First-principles data

PBE+D3(BJ) gives W3MoSe3Te5 (Pm) a volume per atom of 22.9 Å³/atom.
PBEsol predicts that C2TaTiVW (Pm, monoclinic) (ε_[100] = +2.25%, uniaxial) has a density of states within about 0.4 eV of the Fermi energy of 0.504 states/eV per atom.
HSE06 predicts that ordered KCl0.8I0.2 (R-3m, rhombohedral) has a calculated minimum direct band gap of 4.718 eV.
PBE gives ordered Cd0.5Zn0.5Se (R3m, rhombohedral) an E_f of -0.65 eV/atom.
PET-OMat-S (machine-learned potential) predicts that Co3Cu (P-6m2, hexagonal) has an E_f of 0.07 eV/atom.
PBEsol predicts that ordered Mg0.5Cd0.5SnO3 (R3, rhombohedral) (biaxial ε∥ = -1%, (0001) plane) has an orientationally averaged effective hole mass (harmonic average) of 2.010 m0, a total energy per atom referenced to zero strain of 2.756 meV/atom and a mean in-plane stress (negative in compression) of -3.430 GPa.
PBE+D3(BJ) predicts that IPW (P-6m2, hexagonal) (4 GPa) has a calculated E_gap of 0.00 eV.
rev-vdW-DF2 gives Al2Ge2Te5 (P-3m1, trigonal) a volume per atom of 27.2 Å³/atom.
PBEsol gives B3LuO6 (C2, monoclinic) (remark: doubtful: it includes the strain energy of another functional's geometry) an E_f of -2.76 eV/atom.
PBE predicts that AgMg2Pd (P4/mmm, tetragonal) (biaxial ε∥ = +3.6%, (110) plane) has a volume per atom of 18.1 Å³/atom.
GFN1-xTB (tight binding) predicts that HfS8W3 (P-6m2, hexagonal) has a bulk modulus B of 58 GPa.
r2SCAN gives ordered Hf1.5Zr0.5Mo0.5W0.5N3 (R3, rhombohedral) a density of states within about 0.4 eV of the Fermi energy of 0.390 states/eV per atom.